DFT results

PBEsol gives Co diffusion along the coincidence interface of Cu(111) with O-terminated α-quartz SiO₂(0001) (4:1 supercell match, relative rotation 0°, with the strain (2.8% and 2.8%) applied to SiO₂) (remark: the same calculation in r2SCAN missed its lab check; an idealized interface) a migration energy of the substitutional cobalt–copper vacancy complex along [-101] of 1.52 eV, a migration energy of the substitutional cobalt–copper vacancy complex along [1-21] of 1.52 eV and an Em of the Co interstitial/interstitialcy along [1-21] of 0.70 eV.